Computed values

| Crystal | System | Functional | Remark | Result |
|---|---|---|---|---|
| Si-H bond cleavage in SiH<sub>2</sub>(CH<sub>3</sub>)-H, a cluster model of H-rich SiC or SiCO, by aqueous OH⁻ | 3 added explicit waters, c(etchant) = 1 mol/L, associative path instead of the lowest path located | DLPNO-CCSD(T)/CBS//B3LYP-D4 plus ωB97M-V/SMD solvation | this method missed its lab check | Gibbs energy barrier at 25 °C (largest rise from the reactants or any minimum reached first) 89.8 kJ/mol |
| β-Si<sub>3</sub>N<sub>4</sub>(0001) surface with 6.0 NH<sub>2</sub> groups and 6.0 NH groups per nm² | etch step (*N)GeF3 + HF(g) → *NH + GeF4(g) (HF breaking the last Ge-N back bond; once the site has reacted with 2 HF; Ge in place of the reacting Si atom; the site also has a dative bond to *NH; the site also has a dative bond to *NH2), in-plane cell area of 1.50 nm² | r²SCAN+rVV10 | this method missed its lab check on barriers; a higher saddle may lie on the way; other bonds change too; the by-product is still bonded; the reference surface relaxed to a lower form | reverse barrier (from the adsorbed products) 1.85 eV |
| amorphous In-Ga-Zn oxide (In:Ga:Zn = 3:1:2) | O atom (bonded to 3 In and 1 Zn; 3.37 Å from the defect) at an O vacancy holding one H (charge -1; as H on metal; the missing O was bonded to 1 In and 2 Zn; nearest metals Zn at 1.8 Å, In at 1.9 Å, Zn at 1.9 Å, In at 3.1 Å and Ga at 3.5 Å) | HSE06 on r²SCAN geometries | such values missed their lab check; a learned potential made the glass; it may ionize in a larger cell; metals trap two of the electrons, and in HSE06 such forms are almost never as stable as charge +1 | quadrupole coupling C_Q of ¹⁷O 2.09 MHz |
| Ir(CH<sub>2</sub>CHCH<sub>2</sub>)<sub>3</sub> on NH/Ir(111) at a precoverage of 5.6 NH/nm² | A = 1.61 nm² | rev-vdW-DF2 | the layer has a lower arrangement that the search missed; the search may have missed a lower arrangement of the layer | longest Ir-C bond length within the adsorbate 2.25 Å; longest C-C bond length within the adsorbate 1.43 Å |